Calculated properties

Crystal & Space group & Case & Theory & Electron band mass [m0] \\
\hline
ordered AlP0.25As0.75 & Pmm2, No. 25 & (001) in-plane biaxial strain of -2.4%, no out-of-plane cell relaxation & PBE & 0.35 \\
ordered Sc0.5Al0.5N & C2/m, No. 12 & (010) in-plane biaxial strain of +1.6%, no out-of-plane cell relaxation & vdW-DF-cx & 0.36 \\
ordered W0.5Mo0.5Te2 & - & 2D sheet, biaxial in-plane strain ε = -0.8% & PW91 & 0.47 \\
Li9P2N & R-3m & -3% biaxial strain in the (10-10) plane & optB86b-vdW & 0.36 \\